DFT results

Formula  Symmetry  System  Method  Remark  Result
sapphire (Al2O3)  -  Mg-Mg pair (Mg_Al–Mg_Al), charge -1, spin 1/2, about C1 symmetry, nucleus: O with 4 Al at 1.87 to 2.02 Å, 2.51 Å from the atom with the most spin  r2SCAN on HSE06 geometries  in a test radical the isotropic part was over 25% off the all-electron value  Fermi contact hyperfine coupling a_iso of ¹⁷O -20.8 MHz; electron–nuclear dipolar coupling constant T for ¹⁷O (A∥ = A_iso + 2T) -23.0 MHz
HfO2  Pca2_1, No. 29  Si-Sc pair (Si_Hf–Sc_Hf), charge 0, spin 1/2, about C1 symmetry, nucleus: O with 3 Hf at 2.01 to 2.22 Å, 2.77 Å from the atom with the most spin  PBEsol on HSE06 geometries  a lower, rearranged state exists; the electron may be partly the host's own  Fermi contact hyperfine coupling a_iso of ¹⁷O -4.98 MHz; electron–nuclear dipolar coupling constant T for ¹⁷O (A∥ = A_iso + 2T) -8.30 MHz; e²qQ/h for ¹⁷O 1.57 MHz; Voronoi spin population of the atom 0.051 electrons